Simulation summary

We ran vdW-DF2 on W(NtBu)2(NMe2)2 adsorbed on bare cubic TaN(100), distorted (coverage 0.65 per nm², reacted: split into WC10H24N3 (on N and Ta) and C2H6N (on Ta), 1 W-N bond opened) (remark: the same calculation in r2SCAN+rVV10 missed its lab check; the clean slab has a lower form in this method; the thin slab distorts; the surface is metastable, as it has a lower form; other products may be lower) and found that its reactive adsorption energy from the gas (negative if exothermic) is -3.46 eV. We ran vdW-DF2 on Hf(MeCp)2Me(OMe) adsorbed on W(110), with half a layer of O in threefold hollows (2×1) (coverage 0.59 per nm², reacted: split into HfC13H17O (on O) and CH3 (on W), 1 Hf-C bond opened) (remark: not checked against measurements; other products may be lower) and found that its reactive adsorption energy from the gas (negative if exothermic) is -1.33 eV. When HCl on the hydroxylated (0001) face of alpha-phase Al2O3 bearing 15.3 bridging OH nm⁻² (coverage 0.73 per nm², reacted: split into Cl (unbound) and H (on O), 1 Cl-H bond opened) is calculated with r2SCAN+rVV10 (remark: not checked against measurements; other products may be lower), the reactive adsorption energy from the gas (negative if exothermic) is -1.04 eV. We ran rev-vdW-DF2//r2SCAN+rVV10 on CF2 adsorbed on hydroxylated wurtzite ZnO(10-10), with 3.0 terminal OH, 3.0 bridging OH and 3.0 H2O per nm² (coverage 0.75 per nm², reacted: CHF2 (with H from the surface, on O)) (remark: not checked against measurements; other products may be lower) and found that its reactive adsorption energy from the gas (negative if exothermic) is -2.93 eV. We ran RPBE-D3//r2SCAN+rVV10 on Si(nPr)(OMe)3 adsorbed on bare α-MoO3(010) (coverage 0.77 per nm², reacted: split into SiC3H9O3 (on Mo and O) and C3H7O (with O from the surface, unbound), 1 Si-C bond opened) (remark: not checked against measurements; other products may be lower) and found that its reactive adsorption energy from the gas (negative if exothermic) is -0.63 eV. When COS adsorbed on bare Mo(110) (coverage 0.89 per nm², reacted: split into CO (on Mo) and S (on Mo), 1 S-C bond opened) is calculated with rev-vdW-DF2 (remark: the same calculation in r2SCAN+rVV10 missed its lab check; other products may be lower), the reactive adsorption energy from the gas (negative if exothermic) is -4.47 eV. When NF3 adsorbed on TiN(111), with a full layer of O in the places of the next N (coverage 1.08 per nm², reacted: split into NF2 (on Ti) and F (on Ti), 1 F-N bond opened) is calculated with vdW-DF2 (remark: not checked against measurements; an idealized termination; other products may be lower), the reactive adsorption energy from the gas (negative if exothermic) is -4.01 eV. When acetone adsorbed on Si(100)-(2×1), with one H on each dimer atom (coverage 0.85 per nm², reacted: C3H7O (with H from the surface, on Si)) is calculated with ωB97M-V//r2SCAN+rVV10 (remark: not checked against measurements; other products may be lower), the reactive adsorption energy from the gas (negative if exothermic) is -1.76 eV. When SiH2 adsorbate on the clean (111) surface of rhodium (coverage 1.01 per nm², reacted: split into SiH (on Rh) and H (on Rh), 1 Si-H bond opened) is calculated with RPBE (remark: the same calculation in r2SCAN+rVV10 missed its lab check; other products may be lower), the reactive adsorption energy from the gas (negative if exothermic) is -4.33 eV. When PhSH adsorbed on bare β-Mo2N(001) (coverage 0.69 per nm², reacted: split into C6H5S (on Mo) and H (on Mo), 1 S-H bond opened) is calculated with r2SCAN+rVV10 (remark: this method missed its lab check; the surface is metastable, as it has a lower form; other products may be lower), the reactive adsorption energy from the gas (negative if exothermic) is -4.50 eV. When the clean (0001) surface of titanium with adsorbed N,N-dimethyltrimethylsilylamine (coverage 0.84 per nm², reacted: split into SiC5H14N (on Ti) and H (on Ti), 1 C-H bond opened) is calculated with r2SCAN+rVV10 (remark: this method missed its lab check; the slab's magnetism is unchecked; the slab's magnetism is probably much exaggerated; other products may be lower), the reactive adsorption energy from the gas (negative if exothermic) is -2.69 eV. We ran HSE06-D3//r2SCAN+rVV10 on 2,2,6,6-tetramethyl-3,5-heptanedione (enol) adsorbed on amorphous Si3N4 with 4.3 NH2 and 4.3 NH per nm² (coverage 0.43 per nm², reacted: 1 of its O on 1 Si, 1 of its C on 1 N, inserted into a surface bond, and in the surface 1 Si-N bond opened) (remark: not checked against measurements; one small patch, and a learned potential made the glass; the surface is metastable, as it has a lower form; other products may be lower) and found that its reactive adsorption energy from the gas (negative if exothermic) is -1.00 eV.